DFT results

Within G0W0 with the Wannier-Mott model (from r2SCAN), trigonal ordered Na0.5Li0.5SiC2 (P3m1, no. 156) is found to have an energy of the lowest-lying direct excitonic state at the G₀W₀+BSE level of 2.69 eV.

inverse perovskite LiSrH3 (Pm-3m, no. 221) was studied in G0W0 with the Bethe-Salpeter equation (from r2SCAN), where its energy of the lowest-lying direct excitonic state at the G₀W₀+BSE level equals 4.93 eV and its theoretical exciton binding energy E_b accounted for in the optical band gap equals 0.21 eV.

Within G0W0 with the Bethe-Salpeter equation (from r2SCAN), tetragonal Au1 K1 S2 (P4/mbm, no. 127) is found to have an energy of the lowest-lying direct excitonic state at the G₀W₀+BSE level of 2.16 eV and a theoretical exciton binding energy E_b accounted for in the optical band gap of 0.51 eV.

Within G0W0 with the Wannier-Mott model (from r2SCAN), rhombohedral Ag2 Ba2 Te3 (R-3m, no. 166) is found to have an energy of the lowest-lying direct excitonic state at the G₀W₀+BSE level of 2.30 eV.

Within G0W0 with the Wannier-Mott model (from r2SCAN), cubic Ba2 Ga1 O6 Sb1 (Fm-3m, no. 225) is found to have an energy of the lowest-lying direct excitonic state at the G₀W₀+BSE level of 2.46 eV.

Within G0W0 with the Bethe-Salpeter equation (from r2SCAN), tetragonal ordered Cd0.5Zn0.5S2C2N2 (I-4, no. 82) is found to have an energy of the lowest-lying direct excitonic state at the G₀W₀+BSE level of 4.52 eV and a theoretical exciton binding energy E_b accounted for in the optical band gap of 1.47 eV.

rhombohedral C1 Mg1 N2 (R-3m, no. 166) was studied in G0W0 with the Bethe-Salpeter equation (from r2SCAN), where its energy of the lowest-lying direct excitonic state at the G₀W₀+BSE level equals 6.15 eV and its theoretical exciton binding energy E_b accounted for in the optical band gap equals 1.10 eV.